Q: What does PW6B95-D3(BJ)//ωB97X-D3(BJ) give for the post-reaction complex in the gas-phase reaction of Si(CH3)3(OCH3) with Si(O)(OSiH3)3 to give Si(CH3)3(OCH2) and Si(OH)(OSiH3)3 (doublet; second reactant: a molecular model of a non-bridging oxygen, which is an Si-O radical; surface modeled: silica) (remark: not checked against measurements)?
A: The ΔH(298 K) relative to separated reactants is -145.3 kJ mol⁻¹.

Task: estimate the HISS result for the molecular O2 interstitial defect in amorphous GaZnO (Ga/Zn = 1/5) (at a site beside a void where it rests at charge 0 as a triplet O2 molecule, with O bonded to Zn at 2.29 Å, and O bonded to Zn at 2.44 Å) (remark: a learned potential made the glass; not checked against measurements, and a related check on crystals missed; one site in one model; includes a lasting rearrangement of the glass).
Answer: (0/−2) CTL below the CBM 1.17 eV and (−1/−2) CTL below the CBM 1.05 eV

Q: What does r²SCAN give for interstitial Rh in beta-Si3N4 in P63/m (net spin 1 μB at charge -2 and 0 μB at charge -3) (remark: one charge is never the lowest (negative U); the same atoms are lower as another defect)?
A: The offset ΔQ of the potential energy curve minima for charge states -2 and -3 is 1.92 amu^½ Å and the largest single-atom relaxation between charge states -2 and -3 is 0.25 Å.

Task: estimate the r2SCAN ΔSCF on r2SCAN+rVV10 geometries result for a surface Ti atom (bonded to 5 N, and to F of the adsorbate; 0.1 Å below the adsorbate-free surface's top heavy atom; one of 2 alike) beside intact adsorbed CF3COOH on clean (100)-oriented TiN surface (surface coverage 0.86 nm⁻²) (remark: its lab check passed, but had no case like this; at best metastable, as a reacted form is lower).
Answer: Ti 2p3/2 chemical shift referenced to the substrate's own Ti 2p3/2 line -0.01 eV, Ti 2p3/2 XPS shift due to initial-state effects, measured from the substrate's own peak 0.07 eV and final-state relaxation term in BE(Ti 2p3/2) − BE(substrate Ti 2p3/2) -0.08 eV

Q: What does r2SCAN+rVV10 give for antipolar Pbca-Hf0.5Zr0.5O2 with 6.25% of the host cations replaced by cerium (epitaxially strained to the (001) plane of the polar phase at +1% biaxial strain, in its own lowest-energy orientation, single Hf15Zr15Ce2O64 SQS)?
A: The cell volume per cation is 34.08 Å^3 and the mean of the two in-plane normal stresses (positive in tension) is 3.6 GPa.

Task: estimate the HSE06 result for interstitial Pt in alpha-quartz SiO2 in P3221 (net spin 0 μB at charge 0 and 1 μB at charge -1) (remark: one charge is never the lowest (negative U); from an extrapolated curve; such values missed their lab check).
Answer: lattice relaxation energy in charge state -1, starting from the relaxed structure of charge state 0 2.13 eV

Q: What does HSE06 (relaxed in HSE06) give for the molecular O2 interstitial defect in amorphous InZnO (In/Zn = 1/2) (at the edge of a void, where it stays an S = 1 O2 molecule at net charge 0, neither O attached to a metal, electron chemical potential at the CBM, O2 gas reservoir) (remark: a learned potential made the glass; not checked against measurements, and a related check on crystals missed; without dispersion; one site in one model)?
A: The formation energy in charge state 0 is 1.27 eV, the formation energy in charge state -1 is 0.68 eV and the formation energy in charge state -2 is -0.05 eV.

Task: estimate the r2SCAN+rVV10 result for a Pca2_1 Hf0.5Zr0.5O2 (111) slab in vacuum (5 cation layers) (polarized along c, alternating planes of hafnium and zirconium, 1 oxygen per 45 Å² of each face exchanged for 2 fluorine apiece) (remark: not checked against measurements).
Answer: effective coordination number (ECN) in cation layer 1, counting from the positively polarised face 5.8, effective coordination number (ECN) in cation layer 2, counting from the positively polarised face 6.7, effective coordination number (ECN) in cation layer 3, counting from the positively polarised face 6.5, effective coordination number (ECN) in cation layer 4, counting from the positively polarised face 6.5 and effective coordination number (ECN) in cation layer 5, counting from the positively polarised face 5.7